Computed values

When the aqueous conversion of [Cu(CO3)(H2O)4] (distorted octahedral, doublet, ligand bound by 2 O) to [Cu(CO3)(H2O)3] (square pyramidal, doublet, ligand bound by 2 O) (balanced by liquid water; ligand, in any protonation state: carbonate) is calculated with ωB97M-V/SMD//B3LYP-D4 with no outer waters (remark: not checked against measurements), the standard Gibbs energy change at 25 °C is -6.8 kJ/mol.
We ran r2SCAN+rVV10 on the ligand transfer O* + Hacac → O-H* + acac*, which hands acac to a top Sn atom (originally bonded to 5 O) on (110) face of rutile SnO₂ without adsorbates (surface area of 1.29 nm² per cell) (remark: not checked against measurements; sensitive to the slab's thickness) and found that its adsorption energy before reaction (negative if bound) is -2.22 eV and its reaction energy (from the separated reactants to the product) is -3.22 eV.